We ran harmonic transition-state theory on rev-vdW-DF2 on the dissociation of adsorbed CH3CHCH2 into adsorbed CH3CHCH and H on Mo(321) (remark: this method missed its lab check on barriers) and found that its log10 kf(200 °C) in s⁻¹ is 7.2, its log10 kf(300 °C) in s⁻¹ is 8.2, its log10 kf(400 °C) in s⁻¹ is 9.0, its log10 of the backward rate constant in site⁻¹ s⁻¹ at 300 °C and unit coverages is 3.3 and its log10 of the reaction probability per gas-surface collision at 300 °C is 0.0. When the reaction HCOOH* → HCO* + OH* on Ru(10-15) precovered with 0.6 cymene per nm² (1.69 nm² cell, cymene: p-cymene) is calculated with harmonic transition-state theory on RPBE//rev-vdW-DF2 (remark: an adsorbed state may be short-lived; the search may have missed a lower arrangement of the layer), the log10 kf(200 °C) in s⁻¹ is 8.1, the log10 kf(300 °C) in s⁻¹ is 9.0 and the log10 kf(400 °C) in s⁻¹ is 9.7.